rhombohedral bismuth selenide (R3̄m, no. 166), 2D sheet, layer count 1 by PBE+D3(BJ) → electron affinity 4.99 eV
Bi2Sb2SeTe5 (R3m) by PBE+D3(BJ) → formation energy -0.19 eV/atom